* NbWCN (space group P3m1): PBEsol E_form -0.46 eV per atom
* GaWCl6 (space group F-43m): vdW-DF3-opt1 E_form -0.99 eV per atom
* Li3MoO3H3 (space group R3): WC (remark: doubtful: it includes the strain energy of another functional's geometry) E_form -1.27 eV per atom
* NiRuCo4 (space group P-6m2): r2SCAN E_form 0.09 eV per atom
* Sn2CdCa4 (space group R-3m): PET-OMat-S (machine-learned potential) E_form -0.59 eV per atom
* Ni4CoY2Si3 (space group P-4m2): PBEsol E_form -0.74 eV per atom
* GaCa2AgS4 (space group Pmn2_1): PET-MAD-S 1.6 (machine-learned potential) E_form -1.41 eV per atom
* CdLi2GeSe2Te2 (space group Ama2): SCAN+rVV10 (remark: doubtful: it includes the strain energy of another functional's geometry) E_form -0.57 eV per atom